DFT results

With r²SCAN+rVV10 with HSE06 band edges, we obtain for substitutional magnesium on the indium site in K₂LiInAs₂ (Cmce, No. 64) (in the growth that favours it most) a defect formation energy ΔH_D,q (q = 0, E_F = E_V) of 0.53 eV and a defect formation energy ΔH_D,q (q = -1, E_F = E_V) of 0.60 eV.
Calculations on substitutional lithium on the strontium site in Sr₆Al₇O₁₆F (I4̄2d, No. 122) (site 8d at 0.64 0.25 0.12, in the growth that favours it most) with r²SCAN with HSE06 band edges (remark: further charges may be stable) yield a defect formation energy ΔH_D,q (q = +1, E_F = E_V) of 2.11 eV, a defect formation energy ΔH_D,q (q = 0, E_F = E_V) of 1.91 eV and a defect formation energy ΔH_D,q (q = -1, E_F = E_V) of 4.04 eV.